Computed values

- a 6-atom Sb cluster on monolayer MoSe2, lowest flat-lying form: r2SCAN+rVV10 (remark: the flat form isn't level) closest Sb···Sb contact within the cluster 2.66 Å, nearest-neighbor distance to a surface Se atom 3.34 Å, Bader net charge on the supported cluster (positive = electron-deficient) 0.16 e, cluster-projected net spin moment, Hirshfeld scheme 0.0 Bohr magnetons, binding energy of the cluster to the surface, relative to the free cluster in the same frozen geometry (positive if bound) 1.13 eV
- Sb_6/β-Si3N4(10-10) with surface NH2 and NH densities of 4.5 and 4.5 nm⁻², respectively, minimum-energy surface-parallel geometry: r2SCAN+rVV10 (remark: the flat form isn't level) closest Sb···Sb contact within the cluster 2.65 Å, nearest-neighbor distance to a surface H atom 3.05 Å, Bader net charge on the supported cluster (positive = electron-deficient) 0.07 e, cluster-projected net spin moment, Hirshfeld scheme 0.0 Bohr magnetons, binding energy of the cluster to the surface, relative to the free cluster in the same frozen geometry (positive if bound) 0.84 eV